Relaxed structures from a DFT study of Au on Ge's site at the 90° Shockley partial in Ge (Fd-3m)

They can include metastable forms and reference structures, such as a clean host or a free molecule. Learned potentials proposed many of the starting structures, and made any amorphous part.

The defect in the dipole's cell (AuGe575, charge -1), relaxed in r2SCAN:
576
Lattice="19.6782 -19.7375 0.0104 21.9969 19.7375 -0.0297 0 0 16.0607" pbc="T T T"
Ge 20.508 -16.858 0.013
Ge 22.789 -16.022 0.012
Ge 15.739 -13.572 0.008
Ge 22.695 -13.565 0.008
Ge 18.055 -12.739 0.011
Ge 24.972 -12.699 0.006
Ge 11.01 -10.314 0.014
Ge 18.021 -10.272 0.008
Ge 24.94 -10.259 0.002
Ge 20.342 -9.451 0.007
Ge 20.372 -6.987 0.008
Ge 8.613 -6.151 0.007
Ge 15.729 -6.161 0.001
Ge 22.696 -6.164 0.004
Ge 29.551 -6.216 0.016
Ge 29.557 -3.784 0.015
Ge 15.831 -3.69 0.002
Ge 22.802 -3.701 0.005
Ge 36.278 -3.734 0.007
Ge 3.829 -2.88 0.019
Ge 18.203 -2.877 0.002
Ge 25.135 -2.881 -0.003
Ge 18.524 -0.424 0.01
Ge 1.138 0.413 0.03
Ge 20.86 0.418 -0.007
Ge 35.527 2.809 -0.01
Ge 7.678 2.918 -0.006
Ge 21.156 2.871 0.003
Ge 14.36 3.025 0.017
Ge 30.659 3.515 0.028
Ge 23.506 3.697 0.003
Ge 37.828 3.7 -0.015
Ge 16.662 3.775 0.004
Ge 30.668 6.037 0.012
Ge 16.72 6.212 0.006
Ge 23.613 6.159 0
Ge 33.006 6.913 -0.01
Ge 19.026 7.016 -0.001
Ge 25.958 6.963 0.002
Ge 25.984 9.434 -0.003
Ge 12.157 9.472 -0.013
Ge 19.043 9.465 0.002
Ge 28.319 10.248 0.007
Ge 14.451 10.285 0.023
Ge 21.349 10.287 -0.007
Ge 21.31 12.744 -0.008
Ge 28.291 12.729 -0.006
Ge 16.699 13.559 -0.003
Ge 23.618 13.564 -0.012
Ge 23.521 16.025 -0.013
Ge 18.876 16.845 -0.012
Ge 31.767 -2.831 0.096
Ge 3.503 -0.414 0.081
Ge 7.956 0.449 0.07
Ge 14.416 12.724 0.057
Ge 13.926 0.647 0.275
Au 32.442 -0.475 0.616
Ge 11.607 0.652 1.305
Ge 34.716 -0.441 1.823
Ge 11.046 3.006 1.841
Ge 12.196 -6.089 1.942
Ge 12.233 -3.581 1.874
Ge 24.35 0.397 1.942
Ge 8.719 7.075 1.937
Ge 17.047 -16.855 2.017
Ge 19.341 -16.018 2.022
Ge 19.237 -13.56 2.016
Ge 26.129 -13.524 1.998
Ge 14.508 -12.806 2.016
Ge 21.538 -12.734 2.013
Ge 14.502 -10.307 2.008
Ge 21.5 -10.277 2.011
Ge 28.379 -10.239 1.981
Ge 16.839 -9.467 2.018
Ge 30.691 -9.475 2.003
Ge 9.84 -9.45 2.022
Ge 23.802 -9.443 2.012
Ge 30.686 -7.052 2.009
Ge 16.872 -6.986 2.021
Ge 23.826 -6.993 2.013
Ge 9.844 -6.937 2.009
Ge 19.217 -6.17 2.017
Ge 26.134 -6.178 2.005
Ge 5.034 -3.693 2.032
Ge 19.323 -3.702 2.021
Ge 26.214 -3.727 2.014
Ge 21.672 -2.876 2.01
Ge 28.521 -2.938 2.043
Ge 35.155 -2.871 2.011
Ge 7.356 -2.83 2.042
Ge 14.676 -2.816 1.987
Ge 28.879 -0.493 2.002
Ge 21.972 -0.421 1.993
Ge 17.492 0.428 2.038
Ge 39.374 0.419 1.984
Ge 4.27 2.886 2.013
Ge 17.72 2.886 2.015
Ge 24.667 2.851 1.996
Ge 34.193 3.499 2.002
Ge 27.067 3.625 1.991
Ge 20.042 3.709 2.011
Ge 6.514 3.77 1.979
Ge 13.274 3.905 1.997
Ge 34.167 6.026 1.994
Ge 27.136 6.109 1.996
Ge 20.146 6.168 2.006
Ge 13.3 6.311 2.009
Ge 29.502 6.892 2.027
Ge 22.467 6.994 2.004
Ge 15.607 7.051 2.012
Ge 29.512 9.404 2.009
Ge 15.605 9.481 2.021
Ge 22.498 9.457 2.003
Ge 17.898 10.299 2.006
Ge 24.822 10.276 2
Ge 17.853 12.744 2.003
Ge 24.794 12.744 1.999
Ge 20.145 13.565 1.999
Ge 27.116 13.574 2
Ge 20.042 16.015 1.99
Ge 22.325 16.849 1.991
Ge 22.022 19.313 1.999
Ge 32.95 -6.178 2.076
Ge 32.876 -3.725 2.091
Ge 15.179 -0.384 2.083
Ge 4.678 0.433 2.087
Ge 31.768 2.629 2.086
Ge 7.092 -0.357 2.195
Ge 31.198 0.172 2.608
Ge 11.745 -0.357 3.607
Ge 11.13 -2.766 3.908
Ge 27.676 0.354 3.947
Ge 35.841 0.382 3.863
Ge 9.891 3.859 3.862
Ge 9.876 6.283 3.921
Ge 20.517 -16.853 4.029
Ge 22.795 -16.012 4.03
Ge 15.739 -13.578 4.02
Ge 22.693 -13.561 4.022
Ge 18.055 -12.747 4.023
Ge 24.98 -12.729 4.016
Ge 11.006 -10.318 4.025
Ge 18.023 -10.282 4.021
Ge 24.938 -10.285 4.015
Ge 20.343 -9.46 4.019
Ge 27.23 -9.465 3.999
Ge 13.333 -9.438 4.006
Ge 20.372 -6.999 4.02
Ge 27.229 -7.039 4.012
Ge 13.349 -6.931 3.984
Ge 29.538 -6.302 4.017
Ge 22.69 -6.169 4.018
Ge 8.683 -6.064 4.027
Ge 15.71 -6.133 4.026
Ge 29.548 -3.898 4.036
Ge 22.788 -3.712 4.018
Ge 36.294 -3.735 4.004
Ge 15.785 -3.649 4.034
Ge 8.671 -3.54 4.021
Ge 3.8 -2.89 4.029
Ge 18.178 -2.862 4.029
Ge 25.107 -2.892 4.015
Ge 3.483 -0.424 4.034
Ge 25.353 -0.438 3.993
Ge 38.222 -0.427 3.962
Ge 1.157 0.422 4.01
Ge 20.871 0.417 4.033
Ge 28.17 2.786 4.041
Ge 35.515 2.836 3.999
Ge 14.296 2.913 3.98
Ge 21.166 2.872 4.014
Ge 7.627 3.016 4.013
Ge 16.607 3.72 4.016
Ge 23.517 3.695 4.001
Ge 37.828 3.696 3.992
Ge 16.698 6.175 4.017
Ge 23.623 6.163 4.004
Ge 33.001 6.906 4.005
Ge 19.008 6.993 4.011
Ge 25.971 6.97 3.998
Ge 12.162 7.081 4.013
Ge 19.032 9.446 4.007
Ge 12.152 9.501 4.019
Ge 26.003 9.451 4.001
Ge 14.455 10.282 4.026
Ge 21.338 10.274 4.009
Ge 28.344 10.281 4.005
Ge 14.428 12.713 4.044
Ge 21.301 12.732 4.005
Ge 28.339 12.781 4
Ge 16.705 13.557 4.014
Ge 23.606 13.553 4.003
Ge 23.501 16.011 3.997
Ge 18.881 16.851 3.994
Ge 18.498 -0.407 4.086
Ge 14.038 0.449 4.062
Ge 30.626 3.505 4.11
Ge 30.655 6.032 4.061
Ge 31.77 -2.986 4.19
Ge 8.06 0.628 4.297
Ge 31.177 -0.675 4.907
Ge 10.368 0.643 5.341
Ge 28.851 -0.656 5.82
Ge 10.928 2.986 5.869
Ge 17.031 -16.864 6.035
Ge 19.331 -16.029 6.038
Ge 19.229 -13.569 6.034
Ge 26.127 -13.511 6.038
Ge 14.555 -12.745 6.026
Ge 21.532 -12.744 6.032
Ge 14.526 -10.267 6.013
Ge 21.49 -10.288 6.03
Ge 28.385 -10.256 6.001
Ge 9.837 -9.455 6.033
Ge 23.792 -9.462 6.023
Ge 30.684 -9.456 6.037
Ge 16.858 -9.449 6.025
Ge 16.887 -6.979 6.023
Ge 23.807 -7.016 6.027
Ge 30.678 -7.035 6.045
Ge 9.842 -6.947 6.031
Ge 19.227 -6.167 6.025
Ge 26.11 -6.213 6.02
Ge 12.19 -6.096 6.008
Ge 26.156 -3.78 6.029
Ge 5.017 -3.716 6.024
Ge 19.333 -3.705 6.026
Ge 12.219 -3.591 5.983
Ge 28.453 -3.039 6.021
Ge 21.677 -2.874 6.025
Ge 35.171 -2.914 6.022
Ge 7.319 -2.828 6.017
Ge 21.976 -0.421 6.035
Ge 34.916 -0.444 5.951
Ge 24.309 0.42 6.013
Ge 39.389 0.413 5.958
Ge 4.276 2.897 6.026
Ge 17.705 2.88 6.028
Ge 24.633 2.871 6.022
Ge 13.237 3.749 5.997
Ge 20.038 3.702 6.018
Ge 27.009 3.673 6.018
Ge 34.321 3.667 6.029
Ge 6.525 3.792 6.042
Ge 27.112 6.143 6.017
Ge 34.232 6.139 6.015
Ge 13.269 6.196 6.004
Ge 20.142 6.165 6.018
Ge 29.472 6.936 6.035
Ge 8.735 7.049 5.956
Ge 15.572 7.008 6.021
Ge 22.469 6.984 6.013
Ge 22.497 9.446 6.013
Ge 29.5 9.431 6.019
Ge 15.587 9.452 6.031
Ge 17.891 10.264 6.014
Ge 24.822 10.261 6.01
Ge 17.859 12.708 6.004
Ge 24.788 12.729 6.006
Ge 20.145 13.56 6.011
Ge 27.108 13.555 6.006
Ge 20.048 16.016 6.001
Ge 22.335 16.849 6.006
Ge 22.066 19.32 5.993
Ge 32.977 -6.258 6.081
Ge 32.952 -3.838 6.13
Ge 14.63 -2.814 6.067
Ge 6.814 -0.387 6.124
Ge 4.513 0.43 6.063
Ge 17.32 0.434 6.096
Ge 31.998 2.791 6.132
Ge 14.895 -0.345 6.203
Ge 32.651 0.396 6.484
Ge 10.235 -0.389 7.619
Ge 10.851 -2.804 7.915
Ge 27.887 0.345 7.883
Ge 36.047 0.371 7.936
Ge 9.894 3.843 7.911
Ge 20.517 -16.856 8.046
Ge 22.795 -16.018 8.043
Ge 15.737 -13.569 8.041
Ge 22.701 -13.56 8.039
Ge 18.055 -12.739 8.043
Ge 24.978 -12.692 8.037
Ge 11.006 -10.303 8.045
Ge 18.02 -10.272 8.039
Ge 24.948 -10.25 8.034
Ge 13.343 -9.459 8.023
Ge 20.341 -9.451 8.038
Ge 27.25 -9.431 8.009
Ge 13.374 -6.969 8
Ge 20.368 -6.989 8.039
Ge 27.268 -6.991 8.026
Ge 15.727 -6.16 8.032
Ge 22.691 -6.165 8.035
Ge 29.576 -6.19 8.049
Ge 8.612 -6.15 8.037
Ge 36.321 -3.788 8.007
Ge 8.528 -3.672 8.027
Ge 15.828 -3.689 8.033
Ge 22.789 -3.703 8.039
Ge 3.83 -2.884 8.048
Ge 18.198 -2.876 8.033
Ge 25.117 -2.88 8.031
Ge 18.519 -0.422 8.042
Ge 25.481 -0.432 7.973
Ge 38.357 -0.433 7.988
Ge 20.853 0.421 8.023
Ge 28.201 2.809 7.991
Ge 35.531 2.812 8.036
Ge 7.678 2.916 8.024
Ge 21.15 2.875 8.033
Ge 14.361 3.025 8.046
Ge 23.499 3.7 8.031
Ge 37.833 3.702 8.025
Ge 16.662 3.777 8.032
Ge 30.648 6.08 8.037
Ge 16.718 6.217 8.033
Ge 23.609 6.162 8.028
Ge 9.868 6.265 7.965
Ge 32.999 6.929 8.019
Ge 12.166 7.042 8.008
Ge 19.026 7.015 8.027
Ge 25.954 6.967 8.028
Ge 25.982 9.437 8.025
Ge 12.159 9.462 8.016
Ge 19.043 9.464 8.026
Ge 28.317 10.249 8.03
Ge 14.458 10.261 8.048
Ge 21.35 10.283 8.022
Ge 21.312 12.74 8.018
Ge 28.29 12.73 8.02
Ge 16.72 13.515 8.012
Ge 23.62 13.56 8.017
Ge 23.521 16.02 8.014
Ge 18.896 16.836 8.014
Ge 29.609 -3.744 8.057
Ge 3.519 -0.416 8.111
Ge 1.164 0.416 8.062
Ge 7.957 0.447 8.1
Ge 30.621 3.579 8.058
Ge 14.433 12.692 8.079
Ge 31.923 -2.975 8.17
Ge 13.928 0.646 8.305
Ge 32.513 -0.641 8.733
Ge 11.609 0.651 9.335
Ge 34.817 -0.633 9.779
Ge 12.232 -3.578 9.905
Ge 11.047 3.004 9.871
Ge 17.057 -16.856 10.049
Ge 19.24 -13.558 10.047
Ge 26.128 -13.527 10.029
Ge 14.505 -12.801 10.047
Ge 21.541 -12.732 10.044
Ge 14.5 -10.304 10.039
Ge 21.503 -10.275 10.041
Ge 28.377 -10.247 10.013
Ge 16.838 -9.466 10.049
Ge 30.69 -9.491 10.032
Ge 23.805 -9.439 10.042
Ge 30.681 -7.074 10.04
Ge 23.83 -6.988 10.041
Ge 9.843 -6.932 10.041
Ge 19.214 -6.17 10.048
Ge 26.139 -6.169 10.033
Ge 12.196 -6.085 9.973
Ge 26.226 -3.716 10.035
Ge 35.222 -3.026 10.041
Ge 21.662 -2.874 10.042
Ge 14.675 -2.814 10.019
Ge 28.787 -0.454 9.99
Ge 21.956 -0.418 10.03
Ge 24.324 0.408 9.985
Ge 39.406 0.42 10.006
Ge 4.273 2.884 10.044
Ge 17.719 2.89 10.046
Ge 24.654 2.86 10.028
Ge 34.175 3.519 10.03
Ge 27.051 3.642 10.025
Ge 20.042 3.712 10.044
Ge 6.516 3.768 10.01
Ge 13.275 3.903 10.028
Ge 34.161 6.042 10.021
Ge 27.128 6.123 10.028
Ge 20.144 6.171 10.039
Ge 13.301 6.309 10.04
Ge 15.609 7.047 10.045
Ge 22.468 6.994 10.037
Ge 8.719 7.069 9.967
Ge 29.506 9.422 10.039
Ge 22.497 9.457 10.035
Ge 17.903 10.288 10.037
Ge 24.822 10.274 10.032
Ge 17.862 12.731 10.036
Ge 24.794 12.742 10.03
Ge 20.152 13.557 10.029
Ge 27.117 13.571 10.031
Ge 20.05 16.007 10.023
Ge 22.332 16.844 10.021
Ge 22.045 19.309 10.022
Ge 19.349 -16.016 10.052
Ge 9.838 -9.442 10.054
Ge 16.87 -6.985 10.052
Ge 32.969 -6.28 10.123
Ge 5.034 -3.696 10.063
Ge 19.316 -3.701 10.052
Ge 28.539 -2.915 10.07
Ge 7.356 -2.832 10.072
Ge 15.18 -0.382 10.117
Ge 4.686 0.432 10.119
Ge 17.493 0.431 10.072
Ge 31.705 2.759 10.131
Ge 29.489 6.92 10.06
Ge 15.608 9.476 10.057
Ge 32.953 -3.861 10.173
Ge 7.096 -0.358 10.227
Ge 31.08 0.353 10.404
Ge 11.744 -0.356 11.639
Ge 35.834 0.355 11.849
Ge 11.129 -2.766 11.94
Ge 9.892 3.856 11.893
Ge 15.733 -13.587 12.048
Ge 24.98 -12.729 12.046
Ge 24.938 -10.285 12.045
Ge 20.341 -9.461 12.049
Ge 27.229 -9.465 12.027
Ge 13.334 -9.434 12.038
Ge 20.372 -6.998 12.048
Ge 27.229 -7.038 12.039
Ge 13.349 -6.928 12.015
Ge 29.538 -6.304 12.041
Ge 22.691 -6.166 12.046
Ge 22.791 -3.708 12.041
Ge 25.11 -2.883 12.034
Ge 25.358 -0.427 12.022
Ge 38.225 -0.433 11.95
Ge 1.162 0.421 12.039
Ge 27.679 0.369 11.991
Ge 35.499 2.817 12.008
Ge 14.296 2.914 12.013
Ge 21.167 2.874 12.049
Ge 7.627 3.015 12.044
Ge 23.519 3.696 12.041
Ge 37.817 3.683 12.015
Ge 23.623 6.164 12.04
Ge 9.876 6.28 11.951
Ge 32.999 6.915 12.04
Ge 19.008 6.995 12.046
Ge 25.971 6.972 12.037
Ge 12.162 7.077 12.045
Ge 19.031 9.449 12.047
Ge 26.002 9.452 12.036
Ge 21.338 10.273 12.044
Ge 28.343 10.283 12.044
Ge 21.301 12.731 12.041
Ge 28.338 12.782 12.035
Ge 23.607 13.551 12.036
Ge 23.501 16.009 12.031
Ge 18.896 16.847 12.03
Ge 20.521 -16.854 12.059
Ge 22.798 -16.012 12.06
Ge 22.694 -13.561 12.052
Ge 18.051 -12.752 12.051
Ge 11.007 -10.312 12.055
Ge 18.021 -10.285 12.05
Ge 8.682 -6.063 12.061
Ge 15.71 -6.131 12.057
Ge 29.563 -3.9 12.053
Ge 36.324 -3.771 12.082
Ge 15.784 -3.648 12.066
Ge 8.67 -3.54 12.053
Ge 3.8 -2.893 12.061
Ge 18.177 -2.861 12.062
Ge 3.487 -0.426 12.064
Ge 18.5 -0.406 12.122
Ge 20.873 0.419 12.075
Ge 14.037 0.45 12.095
Ge 28.17 2.806 12.065
Ge 16.607 3.721 12.05
Ge 30.643 6.076 12.098
Ge 16.698 6.176 12.052
Ge 12.153 9.496 12.051
Ge 14.462 10.265 12.074
Ge 14.439 12.69 12.111
Ge 16.716 13.529 12.054
Ge 31.794 -3.005 12.179
Ge 30.61 3.577 12.167
Ge 8.06 0.626 12.331
Ge 31.269 -0.642 12.67
Ge 10.367 0.643 13.375
Ge 28.964 -0.649 13.789
Ge 34.956 -0.445 13.947
Ge 10.927 2.986 13.902
Ge 14.525 -10.272 14.042
Ge 28.385 -10.254 14.03
Ge 26.114 -6.203 14.045
Ge 12.19 -6.096 14.039
Ge 26.169 -3.765 14.042
Ge 12.219 -3.591 14.015
Ge 28.468 -3.022 14.03
Ge 7.318 -2.827 14.049
Ge 39.365 0.409 13.977
Ge 34.304 3.642 14.05
Ge 13.236 3.751 14.03
Ge 34.229 6.12 14.04
Ge 13.269 6.198 14.038
Ge 22.469 6.984 14.048
Ge 8.735 7.05 13.986
Ge 22.498 9.447 14.048
Ge 24.822 10.261 14.045
Ge 24.788 12.729 14.041
Ge 20.142 13.563 14.046
Ge 27.108 13.555 14.041
Ge 20.047 16.019 14.047
Ge 22.334 16.85 14.04
Ge 22.049 19.319 14.011
Ge 17.026 -16.867 14.058
Ge 19.327 -16.031 14.063
Ge 19.227 -13.571 14.063
Ge 26.126 -13.51 14.068
Ge 14.551 -12.753 14.055
Ge 21.53 -12.744 14.061
Ge 21.491 -10.287 14.059
Ge 9.839 -9.456 14.067
Ge 16.858 -9.451 14.055
Ge 23.793 -9.459 14.051
Ge 30.685 -9.452 14.065
Ge 16.888 -6.98 14.052
Ge 23.811 -7.01 14.054
Ge 30.677 -7.03 14.074
Ge 9.843 -6.948 14.064
Ge 19.229 -6.167 14.055
Ge 32.966 -6.219 14.122
Ge 5.016 -3.716 14.058
Ge 19.338 -3.704 14.055
Ge 21.686 -2.873 14.055
Ge 35.146 -2.909 14.053
Ge 14.629 -2.814 14.099
Ge 21.997 -0.421 14.072
Ge 4.508 0.429 14.096
Ge 17.319 0.434 14.13
Ge 24.34 0.413 14.061
Ge 31.99 2.737 14.121
Ge 4.276 2.897 14.057
Ge 17.706 2.88 14.061
Ge 24.645 2.868 14.058
Ge 20.039 3.703 14.053
Ge 27.023 3.667 14.061
Ge 6.525 3.792 14.072
Ge 27.118 6.14 14.055
Ge 20.143 6.165 14.052
Ge 29.477 6.938 14.086
Ge 15.573 7.006 14.061
Ge 15.588 9.449 14.079
Ge 29.501 9.432 14.061
Ge 17.889 10.27 14.057
Ge 17.854 12.716 14.062
Ge 32.898 -3.786 14.192
Ge 6.811 -0.387 14.158
Ge 14.893 -0.344 14.235
Ge 32.679 0.326 14.356
Ge 10.234 -0.39 15.651
Ge 10.851 -2.805 15.946
Ge 28.005 0.312 15.915
Ge 9.893 3.846 15.942
Ge 27.238 -9.442 16.037
Ge 13.376 -6.973 16.03
Ge 25.557 -0.441 16.005
Ge 38.334 -0.428 16.014
Ge 36.022 0.371 15.989
Ge 28.232 2.784 16.025
Ge 9.868 6.269 15.996
Ge 12.165 7.049 16.039
Ge 13.345 -9.463 16.053
Ge 27.249 -7.007 16.053
Ge 8.529 -3.673 16.058
